{"formula": "rearranged clean β-Si3N4(0001) following N → 3 Br substitution at 4.0 sites/nm²", "case": "reaction N(surface) + 3/2 Br2(g) → 3 Br(surface) + 1/2 N2(g), 1.50 nm² supercell", "xc": "RPBE//r2SCAN+rVV10", "remark": "not checked against measurements; a rebuilt layer, which a real surface needn't reach; its edge-sharing tetrahedra may be unusually reactive", "average reaction energy from zero to this coverage [eV]": -2.47}
{"formula": "diamond(111), with one H on each top C atom", "case": "C atom (in C2H5Zn; bonded to 3 H and C) of the adsorbed product of the step C-H* + ZnEt2 → C-ZnEt* + C2H6, coverage 1.14 per nm²", "xc": "PBEsol ΔSCF on r2SCAN+rVV10 geometries", "remark": "not checked against measurements; the product may have lower forms", "C 1s CLS referenced to C bonded to 3 H and C in the free ZnEt2 molecule [eV]": -1.36}
{"formula": "gas-phase formation of SiH3CH3 and BH2CH3 from SiH2(CH3)2 and BH3 via ligand exchange", "xc": "ωB97X-D3(BJ)", "reacting Si-C bond length in reactant 1 [Å]": 1.87, "first-reactant Mayer bond order for the Si–C bond that undergoes reaction": 1.10, "first reactant's Hirshfeld charge on silicon [e]": 0.34, "B–H interatomic distance for the bond undergoing reaction in the second reactant [Å]": 1.20, "MBO of the reacting B–H bond in reactant 2": 0.98, "Hirshfeld charge at the B center of the second reactant [e]": 0.18}
{"formula": "CdF2(s)", "sg": "Fm-3m", "case": "etch reaction CdF2(s) + 2 HCl(g) → CdCl2(g) + 2 HF(g)", "xc": "rev-vdW-DF2//r2SCAN+rVV10", "remark": "only r2SCAN+rVV10 has a lab check's verdict", "total reaction energy per atom removed [eV]": 0.98}
{"formula": "monoclinic InGaZnO4", "sg": "P2/m, No. 10", "case": "pair made of substitutional N on the O site and the In vacancy, Ga and Zn ordered in rows, charge +1, spin 1/2, on the In site with 6 O at a mean 2.19 Å and the O site with 1 Ga and 3 In at a mean 2.15 Å, about C1 symmetry, nucleus: In with 6 O at 2.13 to 2.42 Å, 2.84 Å from the atom with the most spin", "xc": "DFT-HSE06", "NQCC of ¹¹⁵In [MHz]": 204, "nuclear quadrupole coupling asymmetry η": 0.53, "spin density integrated over the atom's Voronoi cell [electrons]": 0.002, "integrated s spin density inside the atomic PAW sphere [electrons]": 0.001, "PAW-sphere p spin population of the atom [electrons]": 0.001}
{"formula": "amorphous oxide of In and Zn in the atomic ratio 1:2", "case": "Zn atom (neighbours O at 1.89, 2.01, 2.02 and 2.03 Å; nearest metal Zn at 2.72 Å; 2.65 Å from the defect) at an O vacancy (charge +2; the missing O was bonded to 1 In and 3 Zn; nearest metals Zn at 1.9 Å, Zn at 2.3 Å, In at 2.3 Å, Zn at 2.6 Å and Zn at 2.9 Å)", "xc": "DFT-r2SCAN", "remark": "such values missed their lab check; a learned potential made the glass", "nuclear quadrupole coupling constant C_Q of ⁶⁷Zn [MHz]": 32.0, "asymmetry parameter of the nuclear quadrupole interaction": 0.45}
{"formula": "near-interface O_i at the GaN(0001)/HfO2 interface", "case": "0.3 Å into the GaN from interface 1, the Ga face, (0001), of GaN against HfO2, bonded to 1 Ga + 1 N at charge 0, bonded to 1 Ga + 2 Hf at charge -2", "xc": "HISS", "remark": "one site in one model; the defect moves or rebonds away from this site; its depth differs with its charge; the same calculation in HSE06 missed its lab check", "0/-2 trap level above the GaN valence band edge [eV]": 1.67}
{"formula": "oxygen-vacancy–hydrogen complex near the interface of m-HfO2(001) grown on a-SiO2", "case": "defect depth 2.5 Å from interface 1, host m-HfO2", "xc": "DFT-HSE06", "remark": "one site in one model", "net spin moment of the cell at charge +1 [μB]": 0.00, "H–Hf bond length, the shortest bond of the H atom, in charge state +1 [Å]": 2.029, "q_IAO(H), charge state +1 [e]": -0.31}
{"formula": "NH3 adsorbed on Rh(211) precovered with 1.7 hfac per nm²", "case": "1.78 nm² cell, hfac: hexafluoroacetylacetonate", "xc": "rev-vdW-DF2", "remark": "this method missed its lab check on clean surfaces; the layer has a lower arrangement that the search missed; the search may have missed a lower arrangement of the layer", "ΔE_ads (negative for stable adsorption) [eV]": -1.64}
{"formula": "non-crystalline Ga2O3", "case": "O atom (bonded to 3 Ga; 2.47 Å from the defect) at interstitial H (charge +1; as a hydroxyl; nearest metals Ga at 2.5 Å, Ga at 2.5 Å, Ga at 2.7 Å, Ga at 2.9 Å and Ga at 3.1 Å)", "xc": "DFT-r2SCAN", "remark": "not checked against measurements; a learned potential made the glass; without the cell's charged background, about 0.2 eV higher per unit of positive charge; with the core hole its sign may differ", "initial-state chemical shift of the O 1s binding energy from its mean in the defect-free film [eV]": -0.10, "O 1s binding energy shift in the initial-state approximation, relative to the same atom without the defect [eV]": 0.37}
{"formula": "CHOH adsorbed on CO-precovered Ir(111) with 3.9 CO per nm²", "case": "supercell area of 1.03 nm²", "xc": "rev-vdW-DF2", "remark": "this method missed its lab check on clean surfaces", "formation energy (gas-phase references: CH4, H2O, H2) [eV]": 1.17, "ΔΔE_ads vs. clean surface (positive = weaker binding) [eV]": 0.24}
{"formula": "amorphous SiO2 surface bearing 1.4 free OH groups per square nanometer", "case": "etch step (*O)3SiF + HF(g) + NH3(g) → (*O)2SiF2 + *OH + NH3(g) (HF breaking the Si-O back bond, with NH3 as the proton's relay), Si site with initial bond lengths Si-F 1.58 Å and Si-O 1.63, 1.63, 1.65 Å, breaking the 1.65 Å bond, 1.45 nm² cell", "xc": "r2SCAN+rVV10", "remark": "not checked against measurements; one patch of a glass that a learned potential made; one site of one small amorphous model; the surface is metastable, as it has a lower form", "E(slab with both reactants co-adsorbed) − E(slab) − ΣE(isolated molecules) [eV]": -1.32, "reaction energy from separated reactants to separated products [eV]": -2.12, "reaction energy E_rxn (separated reactants to separated products, best of the sites sampled) [eV]": -2.17, "adsorbed product complex energy with respect to the isolated reactants [eV]": -2.72, "desorption energy of the gas-phase product [eV]": 0.60}
{"formula": "third activated complex of the reaction in which HF splits the silicon–oxygen bond of Si(OH)F2-OSiH3 (a cluster mimicking SiO2) in aqueous solution", "case": "6 further explicit waters, etchant at 1 mol/L, associative path; at this point: Si-O breaks", "xc": "B3LYP-D4/C-PCM", "distance between the central Si and the leaving O [Å]": 2.584, "magnitude of the unstable-mode frequency [cm⁻¹]": 75}
{"formula": "tetragonal TiAlN2", "sg": "I4_1/amd, No. 141", "case": "He bound to the Ti vacancy", "xc": "DFT-r2SCAN", "remark": "not checked against measurements; the lone vacancy reconstructs, with one Al atom moved from its own site to a site of Ti", "log₁₀(N_vac/N_host) for a trapped He fraction of 0.5 at T = 100 °C": -54.3, "log₁₀(N_vac/N_host) for a trapped He fraction of 0.5 at T = 400 °C": -30.1, "log₁₀(N_vac/N_host) for a trapped He fraction of 0.5 at T = 800 °C": -18.9}
{"formula": "product complex of the gas-phase ligand exchange Ti(CH3CH(CH3)O)4 + SiH2Cl2 → Ti(CH3CH(CH3)O)3Cl + SiH2ClOCH(CH3)2", "case": "spin singlet", "xc": "ωB97X-D3(BJ)", "distance between the Si and O atoms that become bonded in the reaction [Å]": 1.71, "Mayer bond order (MBO) of the Si–O bond created during the reaction": 0.86}
{"formula": "cubic ordered Ga0.75Al0.25P", "sg": "P-43m, No. 215", "case": "substitutional Ir on the Ga site, ordered alloy", "xc": "r2SCAN with HSE06 band edges", "remark": "a lower state may be missing; such peaks were too low in GaN", "photoluminescence peak energy for radiative recombination of a conduction-band electron with the defect in charge state +1 [eV]": 1.27}